Within r2SCAN, hexagonal ZrNb6Sn6 in P6/mmm is found to have a Zr-4d N(E_F) per eV per Zr atom of 0.50, a Nb-4d N(E_F) per eV per Nb atom of 0.64, a Sn-5s N(E_F) per eV per Sn atom of 0.008 and a Sn-5p N(E_F) per eV per Sn atom of 0.070.

monoclinic Na3PaPu2Se6 in C2/m was studied in r²SCAN+rVV10, where its Pa-6d N(E_F) per eV per Pa atom equals 0.30, its Pa-5f N(E_F) per eV per Pa atom equals 0.77, its Pu-6d N(E_F) per eV per Pu atom equals 0.16, its Pu-5f N(E_F) per eV per Pu atom equals 3.39 and its Se-4p N(E_F) per eV per Se atom equals 0.027.

orthorhombic ZrMnNi in Amm2 was studied in r2SCAN, where its Zr-4d N(E_F) per eV per Zr atom equals 0.74, its Mn-3d N(E_F) per eV per Mn atom equals 0.36 and its Ni-3d N(E_F) per eV per Ni atom equals 0.40.

Within r2SCAN, hexagonal Ba2SrAg6 in P6/mmm is found to have a Ba-5d N(E_F) per eV per Ba atom of 0.51, a Sr-4d N(E_F) per eV per Sr atom of 0.37 and an Ag-4d N(E_F) per eV per Ag atom of 0.022.

Within r2SCAN, monoclinic Sc4CP in C2/c is found to have a Sc-3d N(E_F) per eV per Sc atom of 0.74, a C-2p N(E_F) per eV per C atom of 0.062 and a P-3p N(E_F) per eV per P atom of 0.037.

Within r2SCAN, orthorhombic Ba11Sr3 in Immm is found to have a Ba-5d N(E_F) per eV per Ba atom of 0.70 and a Sr-4d N(E_F) per eV per Sr atom of 0.49.

Within r²SCAN+rVV10, monoclinic Y6SnGe2Se3 in C2/m is found to have an Y-4d N(E_F) per eV per Y atom of 0.20, a Sn-5s N(E_F) per eV per Sn atom of 0.001, a Sn-5p N(E_F) per eV per Sn atom of 0.32, a Ge-4s N(E_F) per eV per Ge atom of 0.001, a Ge-4p N(E_F) per eV per Ge atom of 0.15 and a Se-4p N(E_F) per eV per Se atom of 0.038.

orthorhombic Y3ScCSb2 in Immm was studied in r2SCAN, where its Y-4d N(E_F) per eV per Y atom equals 0.89, its Sc-3d N(E_F) per eV per Sc atom equals 0.83, its C-2p N(E_F) per eV per C atom equals 0.084, its Sb-5s N(E_F) per eV per Sb atom equals 0.006 and its Sb-5p N(E_F) per eV per Sb atom equals 0.079.